DFT results

Task: estimate the HSE06-D3(BJ) on r2SCAN+rVV10 geometries result for a lone Br atom on a substrate-free monolayer of hexagonal BN with one vacant N site (the relaxed defect's two sides differ, and one is called the upper) (remark: r2SCAN+rVV10 missed the one such barrier measured; partly strain, at r2SCAN+rVV10's lattice constant).
Answer: energy of the membrane-crossing transition state relative to the separated atom and sheet 2.49 eV, energy relative to ½ Br2 (at the transition state for passing through) 3.64 eV and energy relative to an adatom on the pristine sheet (at the transition state for passing through) 2.92 eV

Task: estimate the r²SCAN result for an O atom (bonded to 1 In, 1 Ga and 1 Zn; 2.77 Å from the defect) at interstitial H (charge -1; as H on metal; nearest metals In at 1.7 Å, Ga at 2.8 Å, Ga at 3.5 Å and Zn at 3.7 Å) in a-InGaZnO4 at a low density of 4.75 g/cm³ (remark: not checked against measurements; a learned potential made the glass; usually not the lowest form at this charge; without the cell's charged background, about 0.2 eV higher per unit of positive charge; with the core hole its sign may differ).
Answer: initial-state O 1s core-level binding energy shift relative to the O average in the defect-free film -0.88 eV and initial-state ΔBE(O 1s) vs. the same atom without the defect -1.13 eV

Task: estimate the rev-vdW-DF2 result for decomposition of surface-bound Co(CH3C(O)CHC(CH2)O) to adsorbed Co and adsorbed CH3C(O)CHC(CH2)O on cobalt (0001) (remark: this method missed its lab check).
Answer: activation energy from the adsorbed reactant 0.68 eV

Task: estimate the ωB97M-V//ωB97X-D3(BJ) result for gaseous Co(CO)2(NO)(NH3) (name: amminedicarbonyl(nitrosyl)cobalt) (remark: not checked against measurements; spin-contaminated).
Answer: vertical ionisation energy (VIE) 7.20 eV and ionization energy (adiabatic) 6.61 eV

Q: What does PBE0-D3(BJ) give for gaseous Ni(acnac)2 (acnac: 4-methylamino-3-penten-2-onato) (remark: a ground state's spin is unsure)?
A: The molecular dipole is 2.80 D, the highest occupied molecular orbital eigenvalue, ε_HOMO is -5.73 eV, the theoretical ΔE_HOMO-LUMO is 4.91 eV, the zero-point correction is 806.8 kJ mol⁻¹, the standard molar entropy S°_m(298 K) is 618 J/(mol K) and the calculated harmonic wavenumber of the strongest IR absorption band is 1574 cm-1.

Task: estimate the ωB97M-V//ωB97X-D3(BJ) result for anion dissociation (SbHBr2⁻ → SbHBr⁻ + Br, gas phase) (remark: not checked against measurements).
Answer: energy of dissociation at 0 K 2.90 eV

Task: estimate the scalar-relativistic Hartree-Fock result for an isolated pair of neutral Cr and Ni atoms (lowest electronic state found, head-on collision, by centre-of-mass energy) (remark: not checked against measurements).
Answer: minimum interatomic separation R_min in a collision at 3 eV 1.942 Å, minimum interatomic separation R_min in a collision at 10 eV 1.547 Å, minimum interatomic separation R_min in a collision at 30 eV 1.213 Å, minimum interatomic separation R_min in a collision at 100 eV 0.928 Å, minimum interatomic separation R_min in a collision at 300 eV 0.709 Å and minimum interatomic separation R_min in a collision at 1000 eV 0.516 Å

Task: estimate the r2SCAN+rVV10 result for an unsupported monoclinic θ-Al2O3(100) film (C2/m, 6 cation layers) (indexed on a 11.8 × 2.9 × 5.6 Å cell, 2×1 cell, with 1 × (O replaced by 2 F) on each face per 33 Å² cell) (remark: not checked against measurements).
Answer: average bond length of surface F bonded to 1 cation 1.67 Å, ⟨q_Bader⟩ for surface F coordinated by 1 cation -0.85 e, average bond length of 2-fold coordinated surface F 1.92 Å, average Bader charge of 2-fold coordinated surface F -0.90 e, average bond length of 3-fold coordinated surface O 1.82 Å and average Bader charge of 3-fold coordinated surface O -1.65 e

Task: estimate the transition-state theory on r2SCAN+rVV10 result for a lone Sb ad-atom on Ag(111) (remark: this method missed its lab check on barriers; only a scale, as the barrier is under 3 kT).
Answer: surface-diffusion hop rate per path, lowest-barrier direction, 25 °C 1.3e+11 s⁻¹, surface-diffusion hop rate per path, lowest-barrier direction, 100 °C 2.1e+11 s⁻¹, surface-diffusion hop rate per path, lowest-barrier direction, 250 °C 3.8e+11 s⁻¹ and surface-diffusion hop rate per path, lowest-barrier direction, 400 °C 5.3e+11 s⁻¹

Q: What does ωB97M-V/C-PCM//B3LYP-D4 give for the cleavage of the Si–O bond by NH3 in water for the Si(OH)2F-OSi(OH)3 cluster model of SiO2 (3 added explicit waters, c(etchant) = 1 mol/L, associative path instead of the lowest path located) (remark: this method missed its lab check)?
A: The Gibbs energy of activation at 25 °C taken as the largest increase from the reactants or any preceding minimum is 109.4 kJ mol⁻¹.

Q: What does transition-state theory on rev-vdW-DF2//r2SCAN+rVV10 give for MoCl5 adsorbed on a full inhibitor layer of trimethoxy(propyl)silane (bound by Si(nPr)(OMe)3 + H* → SiC5H13O2* + CH4O; 1.8 per nm²), less one molecule per cell, on TiN(111) terminated by a full O overlayer where the next N plane would sit, with one H per three O (1.62 nm² supercell) (remark: not checked against measurements; each molecule is taken to wait as the bound ion; the adsorbed precursor is ionized, so this holds only at about one per cell; with estimated vibrations)?
A: The Arrhenius desorption activation energy of the intact molecule at 400 °C is 1.78 eV, the common logarithm of k_des in s⁻¹ for the molecularly adsorbed species leaving intact at 250 °C is -0.3, the common logarithm of k_des in s⁻¹ for the molecularly adsorbed species leaving intact at 400 °C is 3.5 and the common logarithm of k_des in s⁻¹ for the molecularly adsorbed species leaving intact at 550 °C is 5.9.

Q: What does CCSD(T)//ωB97X-D3(BJ) give for the gas-phase dissociative electron attachment e⁻ + ZrF(NMe2) → Zr(NMe2) + F⁻ (remark: not checked against measurements; a ground state's spin is unsure)?
A: The thermochemical threshold at 0 K is 3.20 eV.

Q: What does r2SCAN-D4/SMD//B3LYP-D4 with no outer waters give for the aqueous equilibrium [Ga(H2O)6]³⁺ + C2H6O2 ⇌ [Ga(C2H6O2)(H2O)4]³⁺ + 2 H2O (ligand, in any protonation state: ethylene glycol) (remark: the same calculation in ωB97M-V/SMD missed its lab check; the method's mean absolute error on like measurements is 8.8 log units)?
A: The common logarithm of the equilibrium binding constant at 25 °C is -1.0.

Task: estimate the PBEsol on r2SCAN geometries result for Li_{Ni} in nickel monoaluminide (Pm-3m, cubic) (remark: not checked against measurements).
Answer: E_sol(Li), μ_Li = E_bulk(Li), μ_Ni = E_bulk(Ni) 0.95 eV

Task: estimate the HSE06-D3(BJ)//r2SCAN+rVV10 result for the etch step *HfF2 + HF(g) → *HfF2-F + H (on 1 O) (HF splitting its H-F bond; once the site has reacted with 2 HF) on m-HfO2(001), clean surface (1.06 nm² surface cell) (remark: not checked against measurements; the product is barely a minimum; the surface is metastable, as it has a lower form).
Answer: ΔE_rxn (separated reactants → product) -0.07 eV

Q: What does r2SCAN on r2SCAN+rVV10 geometries give for an N atom (bonded to 2 C and Ta, and to Si of the surface) of intact adsorbed Ta(NMe2)5 on Si-terminated bare CoSi2(111) surface (outermost trilayer Si-Co-Si) (surface concentration Γ = 0.91 nm⁻²) (remark: at best metastable, as a reacted form is lower)?
A: The Bader charge on N in the ground state is -1.43 e, the Q_Bader of N (final state, incl. core-hole charge) is -1.29 e and the increase in the adsorbate's Bader electron population with the core hole (an overestimate of the charge transfer) is 0.42.

Q: What does CCSD(T)//ωB97X-D3(BJ) give for the gas-phase ion-pair formation e⁻ + InCl2(OMe) → InCl(OMe)⁺ + Cl⁻ + e⁻ (remark: not checked against measurements)?
A: The thermochemical threshold at 0 K is 7.97 eV.

Q: What does r²SCAN give for N_{C}–V_{Si} in 4H-silicon carbide (4H polytype, charge -2, C1 but nearly Cs symmetry, atom: the defect's N, with 3 Si as neighbours)?
A: The on-site force constant along the stiffest axis (all other atoms fixed) is 30.7 eV/Å², the self-force constant along the middle principal axis with the rest of the lattice frozen is 30.0 eV/Å² and the on-site force constant along the softest direction (all other atoms fixed) is 10.5 eV/Å².

Task: estimate the harmonic transition-state theory on rev-vdW-DF2 result for AlH(CH3)Br* → AlHBr* + CH3* on the Al-terminated γ-TiAl (110) surface (remark: this method missed its lab check on barriers).
Answer: log10(k1/s⁻¹), forward step, T = 200 °C 8.1, log10(k1/s⁻¹), forward step, T = 300 °C 8.8, log10(k1/s⁻¹), forward step, T = 400 °C 9.4, log10 kb (s⁻¹ per site, unit coverages) at 300 °C 11.6 and log10 γ at 300 °C, γ = reaction probability per gas-surface collision 0.0

Q: What does rev-vdW-DF2 give for one adsorbed Sb atom on the bare (10-10) surface of GaN (unreacted with the surface) (remark: the same calculation in r2SCAN+rVV10 missed its lab check)?
A: The binding energy relative to the free atom (positive = bound) is 2.44 eV.

Q: What does optB88-vdW//rev-vdW-DF2 give for cobalt monosilicide(310) (P213, cubic) (outer planes as cut: Si/Si/Co/Si at depths of 0.0/0.2/0.3/0.6 Å) (remark: not checked against measurements)?
A: The E_vac − EF is 4.97 eV.
Experimentally, CoSi (P213) has a work function of 4.87 eV (polycrystal).

Q: What does RPBE on rescaled r2SCAN geometries give for a freestanding (0001) thin film (t = 1.07 nm) of ruthenium (P63/mmc, hexagonal) (5 atomic layers thick, top surface covered by an ordered fluorine overlayer at 7.9 atoms nm⁻²) (remark: not checked against measurements)?
A: The [E(slab + n F) − E(slab) − (n/2) E(F2)]/n without ZPE is -2.70 eV.

Task: estimate the HSE06 result for Be_{Al} in zincblende aluminum phosphide (F-43m, cubic).
Answer: nearest-neighbour Be–P distance, charge state 0 2.21 Å and Be off-site displacement, q = 0 0.01 Å

Task: estimate the rev-vdW-DF2 on r2SCAN+rVV10 geometries result for one triplet O2 molecule in low-density non-crystalline SiO2 (deepest energy well in a single cell, centered 3.25 Å from the closest atom of the undisturbed matrix, with a closest O–O contact of 3.19 Å) (remark: not checked against measurements; the glass is a bond-switching model; the search can miss sites where the gas takes an electron or reacts).
Answer: ΔE_sol (free gas → dissolved state, negative if exothermic) -0.24 eV

Task: estimate the rev-vdW-DF2 result for carbon adatom layer on the NiSi(111) surface exposing both nickel and silicon (surface cell area 1.16 nm²) (remark: the surface itself rearranges; at best metastable in rev-vdW-DF2).
Answer: work function of the adsorbate-covered surface at 13.0 per nm² 4.92 eV and Δq_Bader per adsorbate (mean, negative for electron gain) at 13.0 nm⁻² -2.10 e

Q: What does HSE06 on r2SCAN geometries give for an In atom (bonded to 5 O; to 6 O without the defect; 2.47 Å from the defect) at an O vacancy (charge 0; the missing O was bonded to 1 In, 1 Ga and 1 Zn; nearest metals Zn at 1.5 Å, Ga at 1.6 Å, In at 2.5 Å, Ga at 3.1 Å and Ga at 3.1 Å) in a-In–Ga–Zn–O with cation ratio In:Ga:Zn = 1:3:2 (remark: such values missed their lab check, which had only other elements; a learned potential made the glass)?
A: The nuclear quadrupole interaction constant C_Q(¹¹⁵In) is -191 MHz.

Q: What does HSE06 (partly with r2SCAN force constants) + T-matrix and Boltzmann transport give for H_{i} in silicon (charge -1, defect conc. 1E20 cm-3, w/o free-carrier scattering) (remark: the same calculation in r2SCAN missed its lab check on dopants that give free carriers; from a small supercell, whose images affect the defect strongly)?
A: The mean defect-induced phonon scattering rate at 1 THz is 0.018 ns⁻¹, the mean defect-induced phonon scattering rate at 1.5 THz is 0.10 ns⁻¹, the mean defect-induced phonon scattering rate at 2 THz is 0.39 ns⁻¹, the mean defect-induced phonon scattering rate at 3 THz is 17 ns⁻¹, the mean defect-induced phonon scattering rate at 4 THz is 85 ns⁻¹ and the mean defect-induced phonon scattering rate at 6 THz is 49 ns⁻¹.

Q: What does a collision-limit estimate on ωB97M(2)//PBE0-D3(BJ) give for the gas-phase reaction Hf(NH2)(NMe2)3 → Hf(NMe2)3 + NH2 (remark: not checked against measurements)?
A: The log10 of an upper bound on the high-pressure rate constant in s⁻¹ at 200 °C is -31.8, the log10 of an upper bound on the high-pressure rate constant in s⁻¹ at 300 °C is -23.3 and the log10 of an upper bound on the high-pressure rate constant in s⁻¹ at 400 °C is -17.2.

Task: estimate the r2SCAN+rVV10 result for the etch step *MoF4 + *F → MoF5(g) (the Mo is an adatom, and takes F from the terrace) on Mo(110) with 8.0×10¹⁴ F/cm² on its terrace (1.12 nm² surface cell) (remark: not checked against measurements).
Answer: energy change to the adsorbed product in its lowest-energy binding mode found 0.51 eV

Q: What does HSE06 give for wurtzite GaN alloyed with Zn and W at 12.5% and 4.17% of the cation sites, respectively (cell and ions relaxed to zero stress, one Ga40Zn6W2N48 SQS cell, single ferroelectric domain) (remark: not checked against measurements)?
A: The piezoelectric stress constant e33 is 0.70 C/m², the piezoelectric stress constant e31 is -0.37 C/m², the piezoelectric stress constant e15 is -0.23 C/m² and the e31,f is -0.57 C/m².

Q: What does B3LYP-D4/C-PCM give for the second intermediate in the aqueous cleavage of the Si-N bond of Si(NH2)(OH)2-N(SiH3)2 (a cluster model of silicon nitride) by OH⁻ (3 further explicit waters, etchant at 1 mol/L, associative path; at this point: adduct)?
A: The Si-N bond distance (bond to the leaving group) is 1.774 Å.

Q: What does ωB97M-V//ωB97X-D3(BJ) give for IrH2F2⁻(g) → IrHF2(g) + H⁻(g) (remark: not checked against measurements)?
A: The energy of dissociation at 0 K is 4.13 eV.